Calculated properties

r²SCAN+U predicts that Sc3IrV4O16 in C2/m has a ρ of 4.26 g cm⁻³ and an energy relative to competing phases of 29 meV per atom.
r2SCAN predicts that W2Re in C2/m has a ρ of 19.71 g cm⁻³, an energy relative to competing phases of 69 meV per atom, an E_coh per atom of 7.76 eV/atom and an electronic density of states at the Fermi level N(E_F) of 0.51 per eV per atom.
r2SCAN gives TiBeP in P6_3/mmc a ρ of 4.07 g cm⁻³, an energy relative to competing phases of 169 meV per atom, an E_coh per atom of 4.67 eV/atom and an electronic density of states at the Fermi level N(E_F) of 0.47 per eV per atom.
r2SCAN predicts that Ag3NbS4 in Pmn2_1 has a ρ of 4.83 g cm⁻³, an energy relative to competing phases of 9 meV per atom and an E_coh per atom of 3.91 eV/atom.
r2SCAN gives Co2NiGe3 in Cmmm a ρ of 8.04 g cm⁻³, an energy relative to competing phases of 55 meV per atom, an E_coh per atom of 4.39 eV/atom and an electronic density of states at the Fermi level N(E_F) of 0.49 per eV per atom.
r2SCAN predicts that Rb2Ir2PtGe3 in Cmcm has a ρ of 8.28 g cm⁻³, an energy relative to competing phases of 46 meV per atom, an E_coh per atom of 4.50 eV/atom and an electronic density of states at the Fermi level N(E_F) of 0.18 per eV per atom.
r²SCAN+rVV10 predicts that W6MoSi14N28 in R3 has a ρ of 6.54 g cm⁻³, an energy relative to competing phases of 2 meV per atom and an E_coh per atom of 6.43 eV/atom.
r2SCAN predicts that Ca2NiSi3 in Pmmn has a ρ of 3.26 g cm⁻³, an energy relative to competing phases of 16 meV per atom, an E_coh per atom of 4.40 eV/atom and an electronic density of states at the Fermi level N(E_F) of 0.34 per eV per atom.
r2SCAN gives Li17Zr9N17 in P3m1 a ρ of 4.30 g cm⁻³, an energy relative to competing phases of 42 meV per atom and an E_coh per atom of 4.98 eV/atom.
r2SCAN gives La2SbN in Cmcm a ρ of 6.14 g cm⁻³, an energy relative to competing phases of 91 meV per atom, an E_coh per atom of 5.30 eV/atom and an electronic density of states at the Fermi level N(E_F) of 0.03 per eV per atom.
r2SCAN predicts that SrPa2O6 in I4/mmm has a ρ of 8.68 g cm⁻³ and an E_coh per atom of 7.33 eV/atom.
HSE06 predicts that NaMn11Ge11O32(CO4) in P1 has a ρ of 4.73 g cm⁻³ and an energy relative to competing phases of 48 meV per atom.
r²SCAN+rVV10 predicts that EuMg8Hg23Te32 in P-42m has a ρ of 6.75 g cm⁻³, an energy relative to competing phases of 31 meV per atom and an E_coh per atom of 2.19 eV/atom.
r2SCAN predicts that Li14Zn12N13 in R3 has a ρ of 4.76 g cm⁻³, an energy relative to competing phases of 10 meV per atom, an E_coh per atom of 3.00 eV/atom and an electronic density of states at the Fermi level N(E_F) of 0.16 per eV per atom.
r2SCAN predicts that GeIrSe in P2_1/c has a ρ of 10.57 g cm⁻³, an energy relative to competing phases of 68 meV per atom and an E_coh per atom of 4.95 eV/atom.
r2SCAN gives Ti2MoB4C in R3m a ρ of 5.73 g cm⁻³, an energy relative to competing phases of 31 meV per atom, an E_coh per atom of 6.76 eV/atom and an electronic density of states at the Fermi level N(E_F) of 0.20 per eV per atom.